AlN, C–Ti complex (C_N–Ti_Al), q = 0 | r2SCAN meta-GGA (remark: such values missed their lab check, which had only other elements) | initial-state Al 2p core-level binding-energy shift relative to the perfect crystal, averaged over 3 atoms 2.4 Å from the defect center: -0.32 eV | initial-state Al 2p core-level binding-energy shift relative to the perfect crystal, averaged over 3 atoms 3.9 Å from the defect center: 0.11 eV | initial-state Al 2p core-level shift ΔE_B with respect to the perfect crystal for the atom at 4.0 Å from the defect centre: 0.00 eV